Calculated properties

In4Pd3Ir (No. 123) by DFT-r2SCAN (remark: metallic, and in good metals electrons carry most of the heat) → κel at 300 K from the Wiedemann–Franz relation 60 W/(m K), Pugh ratio (K/G) 3.56, compressional wave velocity 4.18 km s⁻¹, transverse sound velocity 1.89 km s⁻¹, average sound velocity 2.13 km s⁻¹, Debye temperature 245 K, amorphous limit of the lattice thermal conductivity 0.66 W/(m K)
NbRbH2Cl8 (No. 2) by r2SCAN+rVV10 shifted to the HSE06 gap → refractive index extrapolated to infinite wavelength 1.86, high-frequency dielectric constant ε∞ 3.47, real part of the complex refractive index at 589 nm 1.95, optical anisotropy Δn in the long-wavelength limit 0.056, Δn at 589 nm 0.058, Vd 12
MgHfPtCu (F-43m) by DFT-r2SCAN → average Bader charge of Mg 1.60 e, average Bader charge of Hf 1.69 e, average Bader charge of Pt -2.41 e, average Bader charge of Cu -0.87 e
Ru2WAl (Fm-3m) by DFT-r2SCAN → 4d orbital population per Ru atom (occupied states) 7.4, band center ε_4d − EF of occupied Ru states -3.86 eV, 5d orbital population per W atom (occupied states) 4.7, band center ε_5d − EF of occupied W states -4.35 eV, 3p orbital population per Al atom (occupied states) 2.2, band center ε_3p − EF of occupied Al states -4.81 eV
RbKLiAs (R3m) by r2SCAN+rVV10 → electron effective mass 0.19 mₑ
Zr4PTe5 (C2/m) by r2SCAN+rVV10 → Zr–P nearest-neighbor distance 2.56 Å, Zr–Te nearest-neighbor distance 2.87 Å
Sr4Hf3IrO12 (P-1) by DFT-r2SCAN → D(EF) 0.087 per eV per atom
SnPbK2Cl6 (No. 146) by r2SCAN+rVV10 → formation energy relative to the convex hull 45 meV/atom, cohesive energy Ec 3.32 eV per atom, density ρ 3.26 g/cm³, spin-orbit-corrected formation energy per atom -1.662 eV per atom